SnGdN (P4/nmm) by optB86b-vdW+U => net moment 2.22 μB/atom
CuPdHfGe2 (I-4m2) by PBEsol => energy of formation -0.42 eV/atom
Sr6AlFeO2 (Fm-3m) by PBEsol => transverse speed of sound in a polycrystal 2.474 km/s, elastic Debye temperature 275.2 K
AgCu3Ti2 (P-6m2) by LDA (VWN) => calculated band gap 0.00 eV